DFT results

Crystal & Space group & Theory & Remark & E$_{mix}$ (ref. HfTiNi$_4$ and HfTiW$_4$, both F$\bar{4}$3m) [meV per atom] \\
\hline
HfTiNi2W2 & Imm2 & HSE12s & doubtful: the cell and its end members may not have kept one structure & 210.2 \\